Simulation summary

formula; space group; case; theory; remark; result; measured
Ru2Pt2PdMn2Ni; C2/m; -; PET-OMat-S (machine-learned potential); without LO-TO splitting; top zone-centre optical mode 247 cm-1; -
LaYCu2O4; P-3m1; -; WC; -; "elastic tensor component C33 237.6 GPa; elastic tensor component C44 8.74 GPa; polycrystalline Poisson's ratio ν (Hill average) 0.395; longitudinal sound velocity vl (polycrystalline) 5.368 km/s; vt (polycrystal) 2.233 km/s; Debye temperature derived from elastic moduli 295.0 K"; -
SrCuSeF; P4/nmm; at the lattice parameters of SrCuSF; DFT-PBEsol; -; "lowest ω_opt(Γ) (< 0 if imaginary) 70.39 cm-1; mean electronic dielectric constant ε∞ 6.141; direction-averaged n(0) 2.478"; -
Sc3Ir2Ag3; P-62m; -; optB86b-vdW; -; average DOS within approximately ±0.2 eV of the Fermi level 0.471 states/eV per atom; -
C22H16N2; P21/c; at a pressure of 0.5 GPa; rVV10; -; calculated minimum direct energy gap 1.946 eV; -
CaPtGa6; P4/mmm; under biaxial strain of +1% in the (001) plane, other dimensions fixed; DFT-r2SCAN; -; average DOS within approximately ±0.2 eV of the Fermi level 0.261 states/eV per atom; -
In3B2As4Sb; Cm; -; r2SCAN+rVV10; -; calculated E_gap 0.15 eV; -
Au2In4Pb; I4mm; -; PET-OMAD-S (machine-learned potential); -; cell volume per atom 23.3 A^3/atom; -
SrPbMgH6; P3m1; strained +2.4% in shear between [0001] and [1-100]; HSE06+BSE; -; "reflectivity at 589 nm 25.85 %; refractive index at a wavelength of 589 nm 3.069"; -
Sc2CrCu9; P4/mmm; -; DFT-PBEsol; -; "average DOS within approximately ±0.4 eV of the Fermi level 0.658 states/eV per atom; spin polarisation of the electronic states near the Fermi level -0.46 %; largest local magnetic moment (spin contribution) 3.396 Bohr magnetons"; -
GeCrF6; R-3; -; DFT-r2SCAN; -; "average DOS within approximately ±0.2 eV of the Fermi level 0.311 states/eV per atom; spin polarisation of the electronic states near the Fermi level 100 %; largest local magnetic moment (spin contribution) 3.630 Bohr magnetons"; -
AgGaP2Se6; P-31c; -; HSE06+D3; -; calculated E_gap 1.51 eV; AgGaP2Se6 (β, trigonal): band gap 1.91 eV
HgCdSeTe; P-4m2; Pmm2 ordered phase, 33% dissimilar pairs; SOGGA; -; total energy with respect to the P-4m2-ordered phase -0.007 meV/atom; -
K2CrAs2O8; Pba2; -; PBE+U; -; "length of lattice vector a 8.639 angstrom; b 8.831 angstrom; c-axis length 5.728 angstrom"; -
NbVMo4; P21/m; -; DFT-PBEsol; -; average DOS within approximately ±0.4 eV of the Fermi level 0.559 states/eV per atom; -
Cs2NaSbClF5; I4mm; -; vdW-DF-cx+U; -; calculated E_gap 3.89 eV; -
Pd4In3Sn3; P2/c; -; PET-OMat-S (machine-learned potential); without LO-TO splitting; top zone-centre optical mode 171 cm-1; -
HfIrCuIn; F-43m; -; WC; -; cell volume per atom 16.5 A^3/atom; -
Ni3Cu; Pmmn; -; DFT-PBEsol; -; cell volume per atom 10.6 A^3/atom; -
BaIr2In5; Immm; -; DFT-r2SCAN; -; cell volume per atom 24.4 A^3/atom; -
C6H4F4Br2Bi2; P-1; -; r2SCAN+D3(BJ)-ATM; -; calculated E_gap 0.92 eV; -
Hf4Co2NiIr; Pmm2; -; DFT-r2SCAN; -; cell volume per atom 16.2 A^3/atom; -
PdNi2Zn; P4/mmm; -; DFT-r2SCAN; -; "average DOS within approximately ±0.2 eV of the Fermi level 0.680 states/eV per atom; ⟨vF⟩ 3.772 10⁵ m/s; spin polarisation of the electronic states near the Fermi level -63.23 %; largest local magnetic moment (spin contribution) 0.646 Bohr magnetons"; -
LaGaWO6; P312; -; DFT-PBEsol; -; directional harmonic mean hole mass ⟨1/mh*⟩⁻¹ 2.214 m₀; -